DFT results

LaNbSi3 (P63/mmc), (11-20) surface, t_film = 9.3 Å
functional: r²SCAN
surface energy σ: 1.7 J/m²

Sc3Zn4Si2 (P-62m), (10-10) surface, t_film = 22.2 Å
functional: r²SCAN
surface energy σ: 1.6 J/m²

UFeSi (Pnma), (010) surface, 7.7 Å film
functional: MACE-MPA-0 (machine-learned potential)
surface energy σ: 1.7 J/m²

CrCo4 (I4/m), (001) surface, 3.4 Å film
functional: r²SCAN
remark: doubtful: the cells may be in different spin or electronic states, so their differences needn't come from the stated change
surface energy σ: 2.3 J/m²

ordered Hf0.8Zr0.2Co (P4/mmm), (110) surface, t_film = 8.8 Å
functional: MACE-MPA-0 (machine-learned potential)
surface energy σ: 1.6 J/m²

ThTlTe2Br (P21/m), (010) surface, 8.9 Å film
functional: GGA-PBEsol
surface energy σ: 0.4 J/m²

MgCd2Hg2Te5 (R3m), (11-20) surface, t_film = 9.2 Å
functional: r2SCAN+D4
remark: doubtful: it includes the strain energy of another functional's geometry
surface energy σ: 0.3 J/m²

V7Cr (I4/mmm), (100) surface, t_film = 8.3 Å
functional: r2SCAN+rVV10
surface energy σ: 3.0 J/m²

LaY2Ni4Zn2 (C2/m), (010) surface, t_film = 8.2 Å
functional: r²SCAN
surface energy σ: 1.4 J/m²

ZrCoSi (P4/nmm), (100) surface, t_film = 16.7 Å
functional: DFT-LDA
remark: doubtful: it includes the strain energy of another functional's geometry
surface energy σ: 2.6 J/m²

Zn2NI (Pnma), (100) surface, t_film = 9.5 Å
functional: r2SCAN+D3(BJ)-ATM
surface energy σ: 0.7 J/m²

IrRh2In3 (Cmmm), (010) surface, 19.7 Å film
functional: HSE
remark: doubtful: it includes the strain energy of another functional's geometry
surface energy σ: 1.4 J/m²

Sr2Pd2Ga (C2/c), (100) surface, t_film = 9.8 Å
functional: r2SCAN+SOC
remark: doubtful: it includes the strain energy of another functional's geometry
surface energy σ: 0.7 J/m²

IrPtNi3Al5 (P4mm), (110) surface, t_film = 6.2 Å
functional: HSEsol
remark: doubtful: it includes the strain energy of another functional's geometry
surface energy σ: 1.9 J/m²

CaRhSn2 (Cmcm), (001) surface, t_film = 11.2 Å
functional: DFT-LDA
remark: doubtful: it includes the strain energy of another functional's geometry
surface energy σ: 1.2 J/m²

Rh2Sn (Pnma), (110) surface, t_film = 10.0 Å
functional: PET-OMAD-S (machine-learned potential)
surface energy σ: 1.7 J/m²